monolayer CuInP2Se6 in the CuInP2S6 structure, biaxial strain ε = +1%, uniform polarization switching, fixed cell by DFT (LDA) (remark: not checked against measurements) → ferroelectric switching barrier 72.83 meV per 10-atom cell
monolayer CuLaP2S6 in the CuInP2S6 structure, homogeneous switching at fixed cell by DFT-PBEsol (remark: not checked against measurements) → ferroelectric switching barrier 214.40 meV per 10-atom cell
monolayer AgLaP2S6 in the CuInP2S6 structure, homogeneous switching at fixed cell by DFT (LDA) (remark: not checked against measurements) → ferroelectric switching barrier 249.04 meV per 10-atom cell